Crystal; Symmetry; System; Functional; Density of states within about 0.2 eV of the Fermi level [states/eV per atom]
NiPtSi; F-43m, #216; (110) face, film thickness 9.8 Å; PBE; 0.443